Computed values

Task: estimate the vdW-DF result for a (110)-oriented Fe$_3$MnPdPt surface (No. 25) (film thickness 8.5 Å) (remark: doubtful: it includes the strain energy of another functional's geometry).
Answer: surface energy 1.7 J/m2

Q: What does r²SCAN give for the (100) surface of CaMgIn (Pnma) (7.7 Å film)?
A: The surface energy is 0.8 J/m2.

Task: estimate the HSE06 result for a (110)-oriented CLa$_5$S$_4$ surface (No. 87) (film thickness 19.3 Å) (remark: doubtful: it includes the strain energy of another functional's geometry).
Answer: surface energy 0.8 J/m2

Q: What does PBEsol give for the (100) surface of Hf2AlSi2 (Immm) (7.7 Å film)?
A: The surface energy is 2.0 J/m2.

Task: estimate the r2SCAN+rVV10 result for a (100)-oriented GaNi$_2$Ti$_2$ surface (No. 127) (film thickness 10.0 Å).
Answer: surface energy 2.6 J/m2

Q: What does PBEsol give for a (11-20)-oriented Ge$_4$S$_2$Se$_3$Sn surface (No. 160) (film thickness 5.9 Å)?
A: The surface energy is 0.4 J/m2.

Q: What does r²SCAN give for the (110) surface of Zr8N3O2 (C2/m) (5.5 Å film)?
A: The surface energy is 1.9 J/m2.

Task: estimate the LDA result for a (001)-oriented Ga$_4$Mg$_2$Y surface (No. 15) (film thickness 8.7 Å) (remark: doubtful: it includes the strain energy of another functional's geometry).
Answer: surface energy 1.0 J/m2

Q: What does r2SCAN+SOC give for the (110) surface of ZrCd (P4/nmm) (8.7 Å film)?
A: The surface energy is 1.4 J/m2.

Task: estimate the LDA result for a (101)-oriented CoGe$_2$Nb surface (No. 129) (film thickness 13.5 Å) (remark: doubtful: it includes the strain energy of another functional's geometry).
Answer: surface energy 2.1 J/m2

Task: estimate the r²SCAN result for a (0001)-oriented Cu$_3$Mg$_3$Y surface (No. 176) (film thickness 10.9 Å).
Answer: surface energy 1.1 J/m2

Q: What does PET-OMat-S (machine-learned potential) give for the (100) surface of SrAuZn3 (I4mm) (8.5 Å film)?
A: The surface energy is 0.7 J/m2.